First-principles data

crystal & symmetry & system & theory & volume [Å³ per atom] \\
\hline
Zn2Y2Cu2As3P & Cm & -2% biaxial strain in the (001) plane & HSE06 hybrid DFT & 18.8 \\
Ca$_2$IrZn$_6$ & No. 164 & - & DFT-LDA & 16.7 \\
YCuGa$_2$Al$_4$ & No. 123 & - & MACE-MPA-0 (machine-learned potential) & 17.8 \\
Sr$_2$LaNbO$_6$ & No. 87 & - & r2SCAN+D3(BJ) & 15.1 \\
Ta$_8$Cd & No. 139 & - & r2SCAN+SOC & 18.2 \\
Zn$_5$Se$_3$STe & No. 8 & +1% (001) biaxial strain & DFT-LDA & 22.4 \\
HfMnCoGe & No. 216 & - & r2SCAN+rVV10 & 13.1 \\
SrAlGaGe$_2$O$_8$ & No. 143 & - & DFT (PBEsol) & 14.9 \\
Sc$_2$ZrZn$_3$ & No. 123 & - & MACE-MPA-0 (machine-learned potential) & 18.5 \\
TiNb$_2$CN$_2$ & No. 139 & - & r2SCAN meta-GGA & 10.6 \\
TaPd$_5$ & No. 65 & +0.8% (010) biaxial strain & DFT (PBEsol) & 15.0 \\
Pd$_2$Al & No. 12 & - & PET-OMAD-S (machine-learned potential) & 14.4 \\
Ba3As2P4N8O6 & P-1 & - & DFT (PBEsol) & 13.5 \\
Pb$_3$Ge$_5$ & No. 38 & - & HSEsol+SOC & 28.4 \\
B2CTe & I-42d & - & MACE-MPA-0 (machine-learned potential) & 11.9 \\
K$_2$BiF$_6$ & No. 164 & - & SevenNet-0 (machine-learned potential) & 17.8 \\
D019 YAl$_3$ & - & - & r2SCAN meta-GGA & 19.6 \\
PtAg$_3$ & No. 221 & P = 4 GPa & vdW-DF2 & 18.5 \\
α-nitrogen (N) & - & P = 1 GPa & vdW-DF3-opt1 & 17.2 \\
AuPt$_2$Sn & No. 123 & - & r2SCAN+rVV10 & 16.8 \\
SiGe & No. 44 & -2.4% (001) biaxial strain & Tersoff (force field) & 21.9 \\
Ta3Se & Pm-3n & - & DFT-LDA & 16.4 \\
Sr$_3$CaO$_4$ & No. 221 & uniaxially strained by -0.5% along [001] & DFT (PBEsol) & 16.1 \\
LaY$_2$Cu & No. 123 & - & r2SCAN meta-GGA & 28.2 \\